First-principles data

According to DD-r2SCAN, Ti on Hf's site in HfO2 [Pca21] (net spin 1 μB at charge +1 and 0 μB at charge 0) (remark: the same atoms are lower as another defect; such values missed their lab check) has an Eem for electron capture at q = +1 (vertical, if radiative) of 4.56 eV and a vertical photoionization energy for hole emission from charge state +1 of 2.32 eV. At the DD-r2SCAN level, Rh on Si's site in 4H-SiC [P63mc] (on the hexagonal site of Si, net spin 1 μB at charge 0 and 2 μB at charge -1) (remark: such values missed their lab check) shows an Eem for electron capture at q = 0 (vertical, if radiative) of 0.90 eV, a vertical optical ionization energy, electron to the conduction band, initial charge state -1 of 1.54 eV, an Eem^vert (h⁺ capture, initial q = -1) of 1.96 eV and a vertical photoionization energy for hole emission from charge state 0 of 2.60 eV. At the HSE06 level, the Fᵢ–v(Si) center in Si (spin state with total moment 0 μB for defect charge +1 and 1 μB for defect charge 0) (remark: such energies were too low in their lab check) shows an Eem for electron capture at q = +1 (vertical, if radiative) of 0.68 eV, a vertical optical ionization energy, electron to the conduction band, initial charge state 0 of 0.96 eV, an Eem^vert (h⁺ capture, initial q = 0) of 0.18 eV and a vertical photoionization energy for hole emission from charge state +1 of 0.46 eV. According to HISS, the point defect Hg(Zr) in baddeleyite (ZrO₂) (spin state with total moment 1 μB for defect charge -1 and 0 μB for defect charge -2) (remark: one charge is never the lowest (negative U); the host also self-traps holes; such values missed their lab check) has an Eem^vert (h⁺ capture, initial q = -2) of 0.78 eV and a vertical photoionization energy for hole emission from charge state -1 of 2.96 eV. At the HSE06 level, the v(O)–v(In) center in InGaZnO₄ [P2/m, monoclinic] (in the cation-ordered cell, at the In site with 6 O nearest neighbours (average bond 2.19 Å) and the O site with 3 In and 1 Zn nearest neighbours (average bond 2.12 Å), spin moment 1 μB for charge 0 and 0 μB for charge -1) (remark: such energies were too low in their lab check) shows an Eem for electron capture at q = 0 (vertical, if radiative) of 0.69 eV and a vertical photoionization energy for hole emission from charge state 0 of 2.33 eV. At the HSE06 level, the point defect Cr(Si) in low quartz (SiO₂) (spin state with total moment 1 μB for defect charge +1 and 2 μB for defect charge 0) (remark: such energies were too low in their lab check) shows an Eem for electron capture at q = +1 (vertical, if radiative) of 5.07 eV, a vertical optical ionization energy, electron to the conduction band, initial charge state 0 of 7.34 eV, an Eem^vert (h⁺ capture, initial q = 0) of 0.48 eV and a vertical photoionization energy for hole emission from charge state +1 of 2.75 eV. According to DD-r2SCAN, the point defect Te(O) in monoclinic Ga₂O₃ (3-fold Ga-coordinated O site, mean distance 1.91 Å, total magnetic moment 1 μB for q = +1 and 0 μB for q = 0) (remark: one charge is never the lowest (negative U); such values missed their lab check) has an Eem for electron capture at q = +1 (vertical, if radiative) of 1.67 eV and a vertical optical ionization energy, electron to the conduction band, initial charge state 0 of 3.79 eV. At the HSE06 level, the point defect Ru(Ga) in GaAs (spin state with total moment 0 μB for defect charge +1 and 1 μB for defect charge 0) (remark: such energies were too low in their lab check) shows an Eem for electron capture at q = +1 (vertical, if radiative) of 0.57 eV, a vertical optical ionization energy, electron to the conduction band, initial charge state 0 of 0.91 eV, an Eem^vert (h⁺ capture, initial q = 0) of 0.44 eV and a vertical photoionization energy for hole emission from charge state +1 of 0.78 eV. At the r2SCAN level, the point defect Au(Si) in beta-Si₃N₄ [P6₃/m, hexagonal] (spin state with total moment 1 μB for defect charge -2 and 0 μB for defect charge -3) (remark: such energies were too low in their lab check) shows an Eem for electron capture at q = -2 (vertical, if radiative) of 1.35 eV, a vertical optical ionization energy, electron to the conduction band, initial charge state -3 of 3.21 eV, an Eem^vert (h⁺ capture, initial q = -3) of 1.78 eV and a vertical photoionization energy for hole emission from charge state -2 of 3.64 eV. At the HSE06 level, the point defect Si(N) in AlN (spin state with total moment 2 μB for defect charge +1 and 1 μB for defect charge 0) (remark: such energies were too low in their lab check) shows an Eem for electron capture at q = +1 (vertical, if radiative) of 2.53 eV, a vertical optical ionization energy, electron to the conduction band, initial charge state 0 of 4.08 eV, an Eem^vert (h⁺ capture, initial q = 0) of 1.52 eV and a vertical photoionization energy for hole emission from charge state +1 of 3.06 eV. According to DD-r2SCAN, Rh on Ga's site in wurtzite GaN [P63mc] (net spin 1 μB at charge +1 and 2 μB at charge 0) (remark: such values missed their lab check) has an Eem for electron capture at q = +1 (vertical, if radiative) of 1.47 eV, a vertical optical ionization energy, electron to the conduction band, initial charge state 0 of 2.70 eV, an Eem^vert (h⁺ capture, initial q = 0) of 0.99 eV and a vertical photoionization energy for hole emission from charge state +1 of 2.22 eV. According to r2SCAN, the point defect Si(P) in InP (spin state with total moment 1 μB for defect charge 0 and 0 μB for defect charge -1) (remark: depends on the cell's size; such energies were too low in their lab check) has an Eem for electron capture at q = 0 (vertical, if radiative) of 0.86 eV, a vertical optical ionization energy, electron to the conduction band, initial charge state -1 of 0.97 eV, an Eem^vert (h⁺ capture, initial q = -1) of 0.06 eV and a vertical photoionization energy for hole emission from charge state 0 of 0.17 eV.